We ran r2SCAN on the 99Ru Mössbauer parameters of Sr₂Ru₂O₇ (space group #227) and found that its Ru isomer shift relative to Ru metal is -0.05 mm/s and its quadrupolar coupling constant at the Ru nucleus is -0.06 mm/s.